{"compound": "BP (F-43m) with a substitutional silicon concentration of 2.7×10²¹ cm⁻³ (6.25% of the phosphorus sublattice)", "system": "periodic charge-neutral doping, pristine r2SCAN lattice constants, SOC not included", "method": "TASK on r²SCAN geometries", "remark": "not checked against measurements", "band velocity relative to the undoped band's (corrected for the array's band folding, at the Fermi surface)": 0.97, "spectral weight kept by the unfolded band (at the Fermi surface) [%]": 83, "share of the band on Si (at the Fermi surface) [%]": 7.0, "share of the band on the replaced atom before doping (at the Fermi surface) [%]": 3.7}
{"compound": "α-Ga2O3 (R-3c) with Sb on 6.25% of the Ga sites (2.6×10²¹ cm⁻³)", "system": "periodic array of neutral dopants, at the undoped r2SCAN lattice, no spin-orbit coupling", "method": "TASK on r²SCAN geometries", "remark": "not checked against measurements", "band velocity relative to the undoped band's (corrected for the array's band folding, conduction band, at the level that one electron per dopant would reach)": 0.87, "spectral weight kept by the unfolded band (conduction band, at the level that one electron per dopant would reach) [%]": 68, "share of the band on Sb (conduction band, at the level that one electron per dopant would reach) [%]": 13, "share of the band on the replaced atom before doping (conduction band, at the level that one electron per dopant would reach) [%]": 3.3}
{"compound": "Ga-site-doped InGaZnO₄ (R3m, W/(W + Ga) = 6.25 at.%, N_W = 7.7×10²⁰ cm⁻³)", "system": "Ga and Zn separated into different layers, periodic neutral dopants, undoped r2SCAN lattice parameters, site sym. 3m, w/o SOC", "method": "LAK on r²SCAN geometries", "remark": "not checked against measurements; another form is close in energy, and other methods may prefer it", "band velocity relative to the undoped band's (corrected for the array's band folding, at the Fermi surface)": 0.98, "spectral weight kept by the unfolded band (at the Fermi surface) [%]": 98, "share of the band on W (at the Fermi surface) [%]": 0.9, "share of the band on the replaced atom before doping (at the Fermi surface) [%]": 1.0}
{"compound": "InN (P63mc) with Si on 6.25% of the In sites (2.0×10²¹ cm⁻³)", "system": "periodic array of neutral dopants, at the undoped r2SCAN lattice, no spin-orbit coupling", "method": "HSE06 on r²SCAN geometries", "remark": "not checked against measurements", "band velocity relative to the undoped band's (corrected for the array's band folding, at the Fermi surface)": 0.95, "spectral weight kept by the unfolded band (at the Fermi surface) [%]": 82, "share of the band on Si (at the Fermi surface) [%]": 2.7, "share of the band on the replaced atom before doping (at the Fermi surface) [%]": 2.5}
{"compound": "γ-InSe (R3m) with Si on 2% of the In sites (3.4×10²⁰ cm⁻³)", "system": "bulk layered crystal, periodic array of neutral dopants, site beside 3 Se and 1 In (in its layer's lower half, along z), at the undoped r2SCAN+rVV10 lattice, site symmetry 3m, no spin-orbit coupling", "method": "TASK on r²SCAN+rVV10 geometries", "remark": "not checked against measurements; another form is close in energy, and other methods may prefer it", "band velocity relative to the undoped band's (corrected for the array's band folding, at the Fermi surface)": 0.94, "spectral weight kept by the unfolded band (at the Fermi surface) [%]": 87, "share of the band on Si (at the Fermi surface) [%]": 3.7, "share of the band on the replaced atom before doping (at the Fermi surface) [%]": 1.4}
{"compound": "InP (F-43m) with a substitutional yttrium concentration of 1.2×10²¹ cm⁻³ (6.25% of the indium sublattice)", "system": "periodic impurity array (q = 0), undoped r2SCAN+rVV10 latt. params., w/o SOC", "method": "LAK on r²SCAN geometries", "remark": "not checked against measurements", "band velocity relative to the undoped band's (corrected for the array's band folding, conduction band, at the level that one electron per dopant would reach)": 0.96, "spectral weight kept by the unfolded band (conduction band, at the level that one electron per dopant would reach) [%]": 69, "share of the band on Y (conduction band, at the level that one electron per dopant would reach) [%]": 7.9, "share of the band on the replaced atom before doping (conduction band, at the level that one electron per dopant would reach) [%]": 3.6}
{"compound": "2H-WSe2 (P63/mmc) with O on 6.25% of the Se sites (2.0×10²¹ cm⁻³)", "system": "bulk layered crystal, periodic array of neutral dopants, at the undoped r2SCAN+rVV10 lattice, no spin-orbit coupling", "method": "TASK on r²SCAN+rVV10 geometries", "remark": "not checked against measurements", "band velocity relative to the undoped band's (corrected for the array's band folding, conduction band, at the level that one electron per dopant would reach)": 0.83, "spectral weight kept by the unfolded band (conduction band, at the level that one electron per dopant would reach) [%]": 70, "share of the band on O (conduction band, at the level that one electron per dopant would reach) [%]": 2.2, "share of the band on the replaced atom before doping (conduction band, at the level that one electron per dopant would reach) [%]": 2.3}
{"compound": "Si₃Ge in the P-4m2 structure with 0.521% substitution of Si by Sb (1.9×10²⁰ cm⁻³)", "system": "ordered alloy, neutral dopants (periodic supercell), site neighbored by 2 Si and 2 Ge, pristine r2SCAN lattice, site symmetry mm2, spin-orbit coupling excluded", "method": "LAK on r²SCAN geometries", "remark": "not checked against measurements; another form is close in energy, and other methods may prefer it", "band velocity relative to the undoped band's (corrected for the array's band folding, at the Fermi surface)": 0.99, "spectral weight kept by the unfolded band (at the Fermi surface) [%]": 98, "share of the band on Sb (at the Fermi surface) [%]": 1.7, "share of the band on the replaced atom before doping (at the Fermi surface) [%]": 0.4}
{"compound": "ZnSe (F-43m) with a substitutional iodine concentration of 1.4×10²¹ cm⁻³ (6.25% of the selenium sublattice)", "system": "periodic charge-neutral doping, pristine r2SCAN lattice constants, SOC not included", "method": "r2SCAN", "remark": "not checked against measurements", "band velocity relative to the undoped band's (corrected for the array's band folding, at the Fermi surface)": 1, "spectral weight kept by the unfolded band (at the Fermi surface) [%]": 95, "share of the band on I (at the Fermi surface) [%]": 2.3, "share of the band on the replaced atom before doping (at the Fermi surface) [%]": 2.7}
{"compound": "InP (space group F-43m) doped with 3.1×10²⁰ cm⁻³ Ga occupying 1.56% of the In sublattice", "system": "periodic impurity array (q = 0), undoped r2SCAN+rVV10 latt. params., w/o SOC", "method": "TASK on r²SCAN geometries", "remark": "not checked against measurements", "band velocity relative to the undoped band's (corrected for the array's band folding, conduction band, at the level that one electron per dopant would reach)": 1.01, "spectral weight kept by the unfolded band (conduction band, at the level that one electron per dopant would reach) [%]": 98, "share of the band on Ga (conduction band, at the level that one electron per dopant would reach) [%]": 2.0, "share of the band on the replaced atom before doping (conduction band, at the level that one electron per dopant would reach) [%]": 0.8}
{"compound": "hexagonal GaN (P63mc) with B substituting for 2.78% of the Ga atoms (1.2×10²¹ cm⁻³)", "system": "periodic charge-neutral doping, pristine r2SCAN lattice constants, SOC not included", "method": "r2SCAN", "remark": "not checked against measurements", "band velocity relative to the undoped band's (corrected for the array's band folding, conduction band, at the level that one electron per dopant would reach)": 0.97, "spectral weight kept by the unfolded band (conduction band, at the level that one electron per dopant would reach) [%]": 95, "share of the band on B (conduction band, at the level that one electron per dopant would reach) [%]": 0.9, "share of the band on the replaced atom before doping (conduction band, at the level that one electron per dopant would reach) [%]": 1.0}
{"compound": "ZnSe (space group F-43m) doped with 3.4×10²⁰ cm⁻³ N occupying 1.56% of the Se sublattice", "system": "periodic charge-neutral doping, pristine r2SCAN lattice constants, SOC not included", "method": "LAK on r²SCAN geometries", "remark": "not checked against measurements", "band velocity relative to the undoped band's (corrected for the array's band folding, at the Fermi surface)": 0.96, "spectral weight kept by the unfolded band (at the Fermi surface) [%]": 96, "share of the band on N (at the Fermi surface) [%]": 2.4, "share of the band on the replaced atom before doping (at the Fermi surface) [%]": 1.2}
{"compound": "GaAs (space group F-43m) doped with 6.9×10²⁰ cm⁻³ B occupying 3.12% of the Ga sublattice", "system": "periodic charge-neutral doping, pristine r2SCAN lattice constants, SOC not included", "method": "HSE06 on r²SCAN geometries", "remark": "not checked against measurements", "band velocity relative to the undoped band's (corrected for the array's band folding, conduction band, at the level that one electron per dopant would reach)": 0.98, "spectral weight kept by the unfolded band (conduction band, at the level that one electron per dopant would reach) [%]": 86, "share of the band on B (conduction band, at the level that one electron per dopant would reach) [%]": 3.8, "share of the band on the replaced atom before doping (conduction band, at the level that one electron per dopant would reach) [%]": 1.9}
{"compound": "Si-substituted 2H-MoSe₂ (P63/mmc, 2.08% of Se replaced, N_Si = 6.7×10²⁰ cm⁻³)", "system": "periodically doped bulk layered solid, neutral dopants, cell held at the pristine r2SCAN+rVV10 size and shape, no spin-orbit interaction", "method": "r²SCAN on r²SCAN+rVV10 geometries", "remark": "not checked against measurements", "band velocity relative to the undoped band's (corrected for the array's band folding, valence band, at the level that one hole per dopant would reach)": 0.81, "spectral weight kept by the unfolded band (valence band, at the level that one hole per dopant would reach) [%]": 79, "share of the band on Si (valence band, at the level that one hole per dopant would reach) [%]": 1.0, "share of the band on the replaced atom before doping (valence band, at the level that one hole per dopant would reach) [%]": 0.5}
{"compound": "Si3Ge (P-4m2) with Be on 6.25% of the Ge sites (7.5×10²⁰ cm⁻³)", "system": "ordered alloy, periodic array of neutral dopants, at the undoped r2SCAN lattice, no spin-orbit coupling", "method": "HSE06 on r²SCAN geometries", "remark": "not checked against measurements", "band velocity relative to the undoped band's (corrected for the array's band folding, at the Fermi surface)": 1, "spectral weight kept by the unfolded band (at the Fermi surface) [%]": 83, "share of the band on Be (at the Fermi surface) [%]": 5.5, "share of the band on the replaced atom before doping (at the Fermi surface) [%]": 2.1}
{"compound": "rutile GeO₂ (P42/mnm) with Sb at 2.08% of the Ge positions and a dopant density of 7.5 × 10²⁰ /cm³", "system": "periodic charge-neutral doping, pristine r2SCAN lattice constants, SOC not included", "method": "r2SCAN", "remark": "not checked against measurements", "band velocity relative to the undoped band's (corrected for the array's band folding, at the Fermi surface)": 0.99, "spectral weight kept by the unfolded band (at the Fermi surface) [%]": 96, "share of the band on Sb (at the Fermi surface) [%]": 4.7, "share of the band on the replaced atom before doping (at the Fermi surface) [%]": 1.2}